Computed values

Calculations on Sb at a substitutional site (Sb_C) in cubic diamond (carbon) (charge 0, spin 1/2, about C3v symmetry, nucleus: C with 4 C at 1.54 to 1.55 Å, 4.37 Å from the atom with the most spin, mean of 3 alike) with DD-PBE0 on HSE06 geometries (remark: the cell is far too small for this state) yield an isotropic ¹³C hyperfine coupling constant of 27.3 MHz, an axial component b of the carbon-13 hyperfine tensor (A∥ = a + 2b) of 0.07 MHz and a ∫(ρ↑ − ρ↓) dV over the atom's Voronoi cell of 0.005 electrons. Calculations on Rh on Si's site in 3C-SiC (space group F-43m) (3C polytype, charge -1, spin 1, about Cs symmetry, nucleus: C with 3 Si at 1.84 to 1.87 Å and 1 Rh at 2.02 Å, 2.02 Å from the atom with the most spin, the higher in isotropic coupling's size of 2 such) with DD-PBE0 on HSE06 geometries (remark: the ground state is unsure) yield an isotropic ¹³C hyperfine coupling constant of 1.61 MHz, an axial component b of the carbon-13 hyperfine tensor (A∥ = a + 2b) of 4.64 MHz and a ∫(ρ↑ − ρ↓) dV over the atom's Voronoi cell of 0.117 electrons.